First-principles data

formula, space group, method, RPA energy relative to competing phases [meV per atom]
antifluorite Ir2P, -, the RPA on the rivals' mixture (on r2SCAN's orbitals), 50
Re5Os4B, P-6m2, the RPA on the rivals' mixture (on r2SCAN's orbitals), 54
Mg2O(CN2), R-3m, the RPA on the rivals' mixture (on r2SCAN's orbitals), 33
LiAsN2, I-42d, the RPA on the rivals' mixture (on r2SCAN's orbitals), 59
Y2HfH7, P-3m1, the RPA on the rivals' mixture (on r2SCAN's orbitals), 42
MgBe2H6, P2_1, the RPA on the rivals' mixture (on r2SCAN's orbitals), 9
ZnSeF6, R-3, the RPA on the rivals' mixture (on r2SCAN's orbitals), 20
GaSnTaO6, P-1, the RPA on the rivals' mixture (on r2SCAN's orbitals), 25
RbSr2AsI2, P-3m1, the RPA on the rivals' mixture (on r2SCAN's orbitals), 10